Task: estimate the transition-state theory on optB88-vdW//r²SCAN+rVV10 result for the reaction [C4H9S]* + AlH3(NMe3) → H* + [C4H9S]AlH2(NMe3) (AlH3(NMe3) = trihydrido(trimethylamine)aluminium) at a full inhibitor layer of butanethiol (bound by BuSH → C4H9S* + ½ H2; 5.6 per nm²), less one molecule per cell, on pristine TiN(100) (1.78 nm² periodic slab, gas held at 10 Pa) (remark: not checked against measurements; from a constrained structure, not a true saddle; its electronic state is in doubt; the products lie above the transition state; the reference layer relaxed to a lower form; the top may be a constrained point on the way into the layer; with estimated vibrations).
Answer: log10 of the surface reaction rate constant relative to the adsorbed state, k in s⁻¹, T = 250 °C 6.0

Q: What does optB88-vdW//r²SCAN+rVV10 give for the reaction O-[C3H9Si]* + Mn(iPr-amd)2 → O-Mn(iPr-amd)* + [C3H9Si]iPr-amd (Mn(iPr-amd)2 = bis(N,N'-diisopropylacetamidinato)manganese) at a full inhibitor layer of (dimethylamino)trimethylsilane (bound by SiMe3(NMe2) + H* → SiC3H9* + C2H7N; 2.8 per nm²), less one molecule per cell, on a-SiO2 with a surface OH coverage of 4.1 per nm² (1.45 nm² supercell) (remark: not checked against measurements; a higher saddle may lie on the way; an unconfirmed saddle; one patch of a glass that a learned potential made; the slab has a lower form)?
A: The ΔE_TS (vs. separated reactants) is 1.62 eV.

Q: What does transition-state theory on rev-vdW-DF2//r²SCAN+rVV10 give for the reaction Ru(tmm)(CO)3 → Ru(tmm)(CO)2* + CO* (Ru(tmm)(CO)3 = tricarbonyl(trimethylenemethane)ruthenium) at a full inhibitor layer of butyltrihydroxysilane (bound by Si(nBu)(OH)3 → SiC4H11O3* + ½ H2; 5.1 per nm²), less one molecule per cell, on clean (0001) facet of Ru (1.57 nm² periodic slab, gas held at 10 Pa) (remark: not checked against measurements; from a constrained structure, not a true saddle; the product can fall back, so it assumes a further step that takes 1 s; the reference layer relaxed to a lower form; the top may be a constrained point on the way into the layer; with estimated vibrations)?
A: The common logarithm of the net per-site reaction rate in s⁻¹ at 150 °C, competition from other reactions ignored is -22.4, the common logarithm of the net per-site reaction rate in s⁻¹ at 250 °C, competition from other reactions ignored is -20.8 and the common logarithm of the net per-site reaction rate in s⁻¹ at 350 °C, competition from other reactions ignored is -19.8.

Task: estimate the transition-state theory on r²SCAN+rVV10 result for the reaction [C4H9O3P]H* + MoF6 → [C4H9O3P]MoF5* + HF at a full inhibitor layer of butylphosphonic acid (bound by BuPO3H2 → PC4H10O3* + ½ H2; 5.9 per nm²), less one molecule per cell, on clean (110) facet of Mo (1.54 nm² periodic slab, gas held at 10 Pa) (remark: not checked against measurements; each molecule is taken to wait as the bound ion; from a constrained structure, not a true saddle; the reference layer relaxed to a lower form; the top may be a constrained point on the way into the layer; with estimated vibrations).
Answer: log10 of the reaction probability per surface collision at 400 °C 0.0

Task: estimate the ωB97M-V//r²SCAN+rVV10 result for tricarbonyl(2,3-dimethylbutadiene)ruthenium adsorbed on chlorinated m-HfO2(-111) (2.3 terminal Cl/nm², 6.9 bridging Cl/nm²) (1.31 nm² supercell) (remark: not checked against measurements; includes the strain of a crowded layer).
Answer: ΔE_ads for the molecularly adsorbed state (negative = stable) -0.70 eV

Q: What does transition-state theory on rev-vdW-DF2//r²SCAN+rVV10 give for H2 adsorbed on disordered RuO2 layer on Ru(0001), with 3.8 OH per nm² (a model of ruthenium's native oxide), carrying the product of O-H* + MoOCl4 → O-MoOCl3* + HCl (1.57 nm² cell, gas at 10 Pa) (remark: not checked against measurements; its electronic state is in doubt; one patch of a glass that a learned potential made)?
A: The log10 of the equilibrium fractional coverage by the intact molecule at 250 °C, ignoring reactions is -8.6.

Task: estimate the rev-vdW-DF2//r²SCAN+rVV10 result for tricarbonyl(trimethylenemethane)ruthenium adsorbed on a full inhibitor layer of (dimethylamino)trimethylsilane (bound by SiMe3(NMe2) → SiC3H9* + C2H6N*; 1.2 per nm²), less one molecule per cell, on W(110) with a (2×1) array of threefold-coordinated O adatoms at a coverage of 0.5 ML (1.70 nm² supercell) (remark: not checked against measurements).
Answer: ΔE_ads for the molecularly adsorbed state (negative = stable) -0.66 eV

Task: estimate the optB88-vdW//r²SCAN+rVV10 result for the reaction Ru(dmbd)(CO)3 → Ru(dmbd)(CO)2* + CO (Ru(dmbd)(CO)3 = tricarbonyl(2,3-dimethylbutadiene)ruthenium) on (0001)-oriented β-Si3N4 surface functionalized with chlorine at 6.0 atoms/nm² and NH at 6.0 groups/nm² (1.50 nm² supercell) (remark: not checked against measurements).
Answer: reaction energy before product desorption, relative to the separated reactants 0.83 eV, net reaction energy with reactants and products at infinite separation 0.99 eV and energy of desorption of the volatile product 0.17 eV

Task: estimate the optB88-vdW//r²SCAN+rVV10 result for the reaction NiCp2 → NiC10H10* (in which the surface's Si-Si bond parts; NiCp2 = bis(cyclopentadienyl)nickel) on H-capped silicon (100)-(2×1) surface, one H on each atom of the dimers (1.18 nm² supercell) (remark: not checked against measurements).
Answer: reaction energy before product desorption, relative to the separated reactants -1.18 eV

Task: estimate the rev-vdW-DF2//r²SCAN+rVV10 result for tetrakis(dimethylamido)hafnium adsorbed on a full inhibitor layer of 3-hexyne (bound by hexyne → C6H9* + ½ H2; 3.2 per nm²), less one molecule per cell, on uncovered cubic TaN(100) in a distorted form (1.54 nm² supercell) (remark: not checked against measurements; its electronic state is in doubt; the ideal slab's distortion is peculiar to this cell).
Answer: ΔE_ads for the molecularly adsorbed state (negative = stable) -0.87 eV

Q: What does transition-state theory on rev-vdW-DF2//r²SCAN+rVV10 give for tetrakis(dimethylamido)hafnium adsorbed on a full inhibitor layer of butylphosphonic acid (bound by BuPO3H2 → PC4H10O3* + H*; 2.8 per nm²), less one molecule per cell, on wurtzite CoO(0001) with 5.7 bridging OH per nm² (a model of cobalt's native oxide) (1.40 nm² cell, gas at 10 Pa) (remark: not checked against measurements; this method nearly closes the oxide's gap; with estimated vibrations)?
A: The log10 of the equilibrium fractional coverage by the intact molecule at 250 °C, ignoring reactions is -8.9.

Q: What does r²SCAN+rVV10 give for the reaction O-H* + InMe3 → O-InMe2* + CH4 (InMe3 = trimethylindium) at a full inhibitor layer of (dimethylamino)trimethylsilane (bound by SiMe3(NMe2) + H* → SiC3H9* + C2H7N; 2.7 per nm²), less one molecule per cell, on amorphous Al2O3 with 7.2 OH per nm² (1.11 nm² cell) (remark: not checked against measurements; one patch of a glass that a learned potential made; the slab has a lower form)?
A: The ΔE_TS (vs. separated reactants) is -0.51 eV, the activation barrier relative to the adsorbed state is 0.81 eV, the transition-state energy difference between the inhibited and uninhibited surfaces (inhibited − uninhibited, each at its best site) is 0.43 eV, the reaction energy before product desorption, relative to the separated reactants is -2.41 eV and the net reaction energy with reactants and products at infinite separation is -2.11 eV.

Task: estimate the HSE06-D3(BJ)//r²SCAN+rVV10 result for the reaction Ru(EtCp)* + H2 → RuH(EtCp)* + H* (with that H on an atom that held the fragment) on hydroxylated monoclinic ZrO2(-111), with 4.5 bridging OH per nm², carrying the product of O-H* + Ru(EtCp)(NC4H4) → O-Ru(EtCp)* + pyrrole (1.33 nm² supercell) (remark: not checked against measurements; the precursor's own reaction is doubtful).
Answer: reaction energy before product desorption, relative to the separated reactants -1.07 eV

Task: estimate the transition-state theory on r²SCAN+rVV10 result for the reaction C2H3O2* + H2O → AcOH + OH* at a full inhibitor layer of acetic acid (bound by AcOH → C2H3O2* + ½ H2; 7.2 per nm²) on bare Pt(111) (1.67 nm² cell, gas at 10 Pa) (remark: this method missed its lab check on layers' densities and losses).
Answer: E_a for desorption of the gaseous product (Arrhenius, 250 °C) 1.12 eV, log10 of the prefactor of desorption of the gaseous product in s⁻¹ at 250 °C 17.0 and log10 k in s⁻¹ for the product desorption step at 250 °C 6.2

Task: estimate the rev-vdW-DF2//r²SCAN+rVV10 result for the reaction Hf(NEtMe)4 → Hf(NEtMe)3* + NEtMe* (Hf(NEtMe)4 = tetrakis(ethylmethylamido)hafnium) on bare TiC(100) (1.21 nm² cell) (remark: not checked against measurements).
Answer: reaction energy before product desorption, relative to the separated reactants -1.85 eV

Task: estimate the transition-state theory on rev-vdW-DF2//r²SCAN+rVV10 result for the reaction Ge-H* + RuCp2 → Ge-Ru(C5H5)* + CpH (RuCp2 = bis(cyclopentadienyl)ruthenium) on H-terminated Si0.5Ge0.5(100)-(2×1) (one H per dimer atom) (1.22 nm² periodic slab, gas held at 10 Pa) (remark: this method missed its lab check on sticking probabilities; one random arrangement of the alloy; with estimated vibrations).
Answer: common logarithm of the net per-site reaction rate in s⁻¹ at 150 °C, competition from other reactions ignored -18.5, common logarithm of the net per-site reaction rate in s⁻¹ at 250 °C, competition from other reactions ignored -14.1, common logarithm of the net per-site reaction rate in s⁻¹ at 350 °C, competition from other reactions ignored -11.1 and common logarithm of the net per-site reaction rate in s⁻¹ at 450 °C, competition from other reactions ignored -8.9

Q: What does transition-state theory on ωB97M-V//r²SCAN+rVV10 give for H2 adsorbed on amorphous TiO2 with 4.1 OH per nm², carrying the product of O-H* + Mo(NtBu)2(NMe2)2 → O-Mo(NtBu)2(NMe2)* + HNMe2 (1.46 nm² cell) (remark: not checked against measurements; one patch of a glass that a learned potential made; the precursor's own reaction is doubtful)?
A: The decadic logarithm of the molecular desorption rate constant in s⁻¹ at 150 °C is 12.7 and the decadic logarithm of the molecular desorption rate constant in s⁻¹ at 250 °C is 13.0.

Q: What does optB88-vdW//r²SCAN+rVV10 give for tris(acetylacetonato)ruthenium adsorbed on clean (111) facet of Cu (1.48 nm² supercell) (remark: not checked against measurements; a lower, reacted state exists)?
A: The ΔE_ads for the molecularly adsorbed state (negative = stable) is -0.76 eV.

Task: estimate the r²SCAN+rVV10 result for the reaction [C4H9S]* + Ru(tmm)(CO)3 → [C4H9S]Ru(tmm)(CO)2* + CO (Ru(tmm)(CO)3 = tricarbonyl(trimethylenemethane)ruthenium) at a full inhibitor layer of butanethiol (bound by BuSH + OH* → C4H9S* + H2O; 5.8 per nm²) on hydroxylated (0001) face of hexagonal La2O3 at an areal OH density of 10.0 nm⁻² (1.20 nm² supercell) (remark: not checked against measurements; from a constrained structure, not a true saddle; the slab has a lower form; the surface has many forms, and lower ones may exist).
Answer: ΔE_TS (vs. separated reactants) 5.68 eV and activation barrier relative to the adsorbed state 6.06 eV

Q: What does HSE06-D3(BJ)//r²SCAN+rVV10 give for the reaction Ru(tmm)(CO)3 → Ru(tmm)(CO)2* + CO (Ru(tmm)(CO)3 = tricarbonyl(trimethylenemethane)ruthenium) at a full inhibitor layer of 3-hexyne (bound by hexyne + H* → C6H11*; 2.7 per nm²), less one molecule per cell, on a-WO3 with 4.1 OH/nm² (W native oxide model) (1.46 nm² supercell) (remark: not checked against measurements; one patch of a glass that a learned potential made)?
A: The reaction energy before product desorption, relative to the separated reactants is 0.85 eV and the net reaction energy with reactants and products at infinite separation is 0.87 eV.

Q: What does r²SCAN+rVV10 give for bis(ethylcyclopentadienyl)ruthenium adsorbed on a full inhibitor layer of butylphosphonic acid (bound by BuPO3H2 → PC4H10O3* + ½ H2; 5.4 per nm²), less one molecule per cell, on clean (0001) facet of Co (1.47 nm² supercell) (remark: not checked against measurements)?
A: The ΔE_ads for the molecularly adsorbed state (negative = stable) is -0.60 eV.

Task: estimate the transition-state theory on optB88-vdW//r²SCAN+rVV10 result for the reaction MoF6 → MoF4* + F* + F* on clean (110) facet of Ta (1.23 nm² periodic slab, gas held at 10 Pa) (remark: r2SCAN+rVV10 missed its lab check on sticking probabilities; a structure isn't fully relaxed; an upper limit; its electronic state is in doubt; no saddle was found; other bonds change too; the adsorbed molecule has a nearly broken bond).
Answer: common logarithm of the net per-site reaction rate in s⁻¹ at 150 °C, competition from other reactions ignored 4.2, common logarithm of the net per-site reaction rate in s⁻¹ at 250 °C, competition from other reactions ignored 4.2, common logarithm of the net per-site reaction rate in s⁻¹ at 350 °C, competition from other reactions ignored 4.2 and common logarithm of the net per-site reaction rate in s⁻¹ at 450 °C, competition from other reactions ignored 4.1